Simulation summary

compound & symmetry & functional & calculated smallest direct gap [eV] \\
\hline
ZrTi2N3I3 & Pmmn & HSE & 1.06 \\